DFT results

## product complex for the gas-phase ligand-exchange reaction GeH₂Cl₂ + AlH₃ → GeH₃Cl + AlH₂Cl, singlet state
ωB97M-V//ωB97X-D3(BJ) results
remark: not checked against measurements
ΔH_298 with respect to the isolated reactants: -141.9 kJ mol⁻¹

## reactant adduct in the vapor-phase protolysis step Ta(CH₃)₃Cl₂ + N₂H₄ → Ta(NH₂NH)(CH₃)₂Cl₂ + CH₄, singlet state
r2SCAN-D4//ωB97X-D3(BJ) results
remark: not checked against measurements
ΔH_298 with respect to the isolated reactants: -53.1 kJ mol⁻¹

## gas-phase ligand-exchange intermediate (reactants HfCl₄ + Ga(CH₃)₃, products Hf(CH₃)Cl₃ + Ga(CH₃)₂Cl), on the singlet surface but off the reaction path, with the old bonds as well as the new
ωB97M-V//ωB97X-D3(BJ) results
remark: not checked against measurements
ΔH_298 with respect to the isolated reactants: -39.3 kJ mol⁻¹

## pre-reactive complex of the abstraction IrH(PF₃)₄ + Cl → Ir(PF₃)₄ + HCl in the gas phase, multiplicity = 2
ωB97M-V//ωB97X-D3(BJ) results
remark: not checked against measurements; strong spin-orbit coupling is left out
ΔH_298 with respect to the isolated reactants: -107.2 kJ mol⁻¹

## reactant complex of the gas-phase silylation Ni(tmeda)Cl2 + SiHCl3 → Ni(SiCl3)(tmeda)Cl + HCl, triplet; tmeda: tetramethylethylenediamine
PW6B95-D3(BJ)//ωB97X-D3(BJ) results
remark: not checked against measurements
ΔH_298 with respect to the isolated reactants: -26.6 kJ mol⁻¹

## the reactant complex of the gas-phase ligand exchange RuF5 + SiH(CH3)3 → RuHF4 + SiF(CH3)3, quartet
PBE0-D3(BJ)//ωB97X-D3(BJ) results
remark: not checked against measurements
ΔH_298 with respect to the isolated reactants: -122.7 kJ mol⁻¹

## reactant complex (RC) for the ligand-exchange reaction TaH₂F₃ + AlH₃ → TaH₃F₂ + AlH₂F in the gas phase, singlet state
PBE0-D3(BJ)//ωB97X-D3(BJ) results
remark: not checked against measurements
ΔH_298 with respect to the isolated reactants: -141.1 kJ mol⁻¹

## the product complex of the gas-phase protolysis Ni(CH2CHCH2)Cp + CH3CH(CH3)OH → Ni(CH3CH(CH3)O)Cp + CH3CHCH2, singlet
PW6B95-D3(BJ)//ωB97X-D3(BJ) results
remark: not checked against measurements
ΔH_298 with respect to the isolated reactants: -2.8 kJ mol⁻¹

## the reactant complex of the gas-phase protolysis WO(OH)2F2 + H2O → WO(OH)3F + HF, singlet
PBE0-D3(BJ)//ωB97X-D3(BJ) results
remark: not checked against measurements
ΔH_298 with respect to the isolated reactants: -56.8 kJ mol⁻¹

## product complex of the gas-phase protolysis Sc(Me-amd)3 + HI → Sc(Me-amd)2I + HMe-amd, singlet; HMe-amd: N,N'-dimethylacetamidine, Me-amd: N,N'-dimethylacetamidinate
PBE0-D3(BJ)//ωB97X-D3(BJ) results
remark: not checked against measurements
ΔH_298 with respect to the isolated reactants: -157.8 kJ mol⁻¹

## the reactant complex of the gas-phase ligand exchange WH3(O)F + BH3 → WH4(O) + BH2F, singlet
PBE0-D3(BJ)//ωB97X-D3(BJ) (ωB97X-V for some structures) results
remark: not checked against measurements
ΔH_298 with respect to the isolated reactants: -138.3 kJ mol⁻¹

## gas-phase ligand-exchange intermediate (reactants NbI₅ + Al(C₂H₅)₃, products Nb(C₂H₅)I₄ + Al(C₂H₅)₂I), total spin 0, having both the existing and the new bonds
ωB97M-V//ωB97X-D3(BJ) results
remark: not checked against measurements
ΔH_298 with respect to the isolated reactants: -57.9 kJ mol⁻¹

## product complex of the gas-phase reaction Hf(CH3O)(MeCp)2(CH3) + SiH(NH2)3 → HfH(CH3O)(MeCp)(CH3) + Si(NH2)3(cyclo[C(CH3)CHCHCHCH]), singlet; second reactant: a molecular model of a hydride on nitride; surface modeled: silicon nitride
ωB97M-V//ωB97X-D3(BJ) results
remark: not checked against measurements
ΔH_298 with respect to the isolated reactants: 70.9 kJ mol⁻¹

## product complex of the gas-phase silylation Ta(N(CH₃)₂)5 + Si₂H₆ → Ta(N(CH₃)₂)4(SiH₃) + SiH₃N(CH₃)₂, singlet state
PW6B95-D3(BJ)//ωB97X-D3(BJ) results
remark: not checked against measurements
ΔH_298 with respect to the isolated reactants: -2.3 kJ mol⁻¹

## the reactant complex of the gas-phase abstraction Pt(MeCp)(CH3)3 + F → Pt(cyclo[C(CH2)CHCHCHCH])(CH3)3 + HF, doublet
ωB97M-V//ωB97X-D3(BJ) results
remark: not checked against measurements
ΔH_298 with respect to the isolated reactants: -184.6 kJ mol⁻¹

## reactant complex of the gas-phase protolysis Ru(acac)3 + HCl → Ru(acac)2Cl + Hacac, doublet; Hacac: acetylacetone (enol), acac: acetylacetonate
PW6B95-D3(BJ)//ωB97X-D3(BJ) results
remark: not checked against measurements
ΔH_298 with respect to the isolated reactants: -32.4 kJ mol⁻¹

## post-reactive complex in the gas-phase reaction of Rh(CH₃O)₂F₄ with CH₃OH to give Rh(CH₃O)₃F₃ and HF, spin-3/2 state
PW6B95-D3(BJ)//ωB97X-D3(BJ) results
remark: not checked against measurements
ΔH_298 with respect to the isolated reactants: -100.2 kJ mol⁻¹

## product complex of the gas-phase ligand exchange Nb((CH3)3CN)(N(CH3)2)3 + Al(CH3)2Cl → Nb((CH3)3CN)(N(CH3)2)2Cl + Al(N(CH3)2)(CH3)2, singlet state
PW6B95-D3(BJ)//ωB97X-D3(BJ) results
remark: not checked against measurements
ΔH_298 with respect to the isolated reactants: -199.6 kJ mol⁻¹

## reactant complex of the gas-phase abstraction Rh(Me-amd)(CO)2 + F → Rh(CH3NC(CH2)NCH3)(CO)2 + HF, doublet; Me-amd: N,N'-dimethylacetamidinate
r2SCAN-D4//ωB97X-D3(BJ) results
remark: not checked against measurements
ΔH_298 with respect to the isolated reactants: -236.7 kJ mol⁻¹

## the reactant complex of the gas-phase protolysis SiF4 + (CH3)3CNH2 → SiF3NHC(CH3)3 + HF, singlet
PBE0-D3(BJ)//ωB97X-D3(BJ) results
remark: not checked against measurements
ΔH_298 with respect to the isolated reactants: -42.8 kJ mol⁻¹

## pre-reactive complex of the abstraction AlH(CH₃)₂ + O → AlH(CH₂)(CH₃) + OH in the gas phase, total spin 1
PBE0-D3(BJ)//ωB97X-D3(BJ) results
remark: not checked against measurements
ΔH_298 with respect to the isolated reactants: -163.4 kJ mol⁻¹

## reactant complex of the gas-phase insertion Ru(CH3)Cp(CO)2 + SiCl2 → Ru(SiCl2CH3)Cp(CO)2, singlet state
PW6B95-D3(BJ)//ωB97X-D3(BJ) results
remark: not checked against measurements
ΔH_298 with respect to the isolated reactants: -32.7 kJ mol⁻¹

## reactant complex of the gas-phase oxidative addition Ir(MeCp) + HBr → IrH(MeCp)Br, total spin 1
PBE0-D3(BJ)//ωB97X-D3(BJ) results
remark: not checked against measurements; strong spin-orbit coupling is left out
ΔH_298 with respect to the isolated reactants: -100.9 kJ mol⁻¹

## reactant adduct in the vapor-phase protolysis step Zr(OH)F₃ + H₂O → Zr(OH)₂F₂ + HF, singlet state
PW6B95-D3(BJ)//ωB97X-D3(BJ) results
remark: not checked against measurements
ΔH_298 with respect to the isolated reactants: -60.1 kJ mol⁻¹

## reactant complex (RC) for the ligand-exchange reaction Al(C₂H₅)₂(CH₃) + Zn(C₂H₅)₂ → Al(C₂H₅)₃ + Zn(C₂H₅)(CH₃) in the gas phase, singlet state
PW6B95-D3(BJ)//ωB97X-D3(BJ) results
remark: not checked against measurements
ΔH_298 with respect to the isolated reactants: -50.2 kJ mol⁻¹

## reactant complex (RC) for the ligand-exchange reaction HfH₂F₂ + AlH₃ → HfH₃F + AlH₂F in the gas phase, singlet state
ωB97M-V//ωB97X-D3(BJ) results
remark: not checked against measurements
ΔH_298 with respect to the isolated reactants: -150.1 kJ mol⁻¹

## post-reactive complex in the gas-phase reaction of GaClF₂ with HCl to give GaCl₂F and HF, singlet state
ωB97M-V//ωB97X-D3(BJ) results
remark: not checked against measurements
ΔH_298 with respect to the isolated reactants: -71.1 kJ mol⁻¹

## intermediate of the gas-phase protolysis Pt(acac)2 + (CH3)3CNH2 → Pt((CH3)3CNH)(acac) + Hacac, singlet, whose only reacting bonds are the old H-N and the new Pt-N, off the path; Hacac: acetylacetone (enol), acac: acetylacetonate
PBE0-D3(BJ)//ωB97X-D3(BJ) results
remark: not checked against measurements
ΔH_298 with respect to the isolated reactants: -76.3 kJ mol⁻¹

## the product complex of the gas-phase protolysis Ir(acac)3 + HI → Ir(acac)2I + Hacac, singlet; Hacac: acetylacetone (enol), acac: acetylacetonate
ωB97M-V//ωB97X-D3(BJ) results
remark: not checked against measurements
ΔH_298 with respect to the isolated reactants: -53.5 kJ mol⁻¹

## reactant adduct in the vapor-phase protolysis step Al(C₂H₅)₂Cl + HCl → Al(C₂H₅)Cl₂ + C₂H₆, singlet state
PW6B95-D3(BJ)//ωB97X-D3(BJ) results
remark: not checked against measurements
ΔH_298 with respect to the isolated reactants: -30.5 kJ mol⁻¹

## reactant complex of the gas-phase oxidative addition RhCp + HBr → RhHCpBr, total spin 1
PW6B95-D3(BJ)//ωB97X-D3(BJ) results
remark: not checked against measurements
ΔH_298 with respect to the isolated reactants: -56.9 kJ mol⁻¹

## product complex of the gas-phase protolysis Rh(hfac)(CO)2 + CH3CH(CH3)OH → Rh(CH3CH(CH3)O)(CO)2 + Hhfac, singlet; Hhfac: hexafluoroacetylacetone (enol), hfac: hexafluoroacetylacetonate
PBE0-D3(BJ)//ωB97X-D3(BJ) results
remark: not checked against measurements
ΔH_298 with respect to the isolated reactants: 100.1 kJ mol⁻¹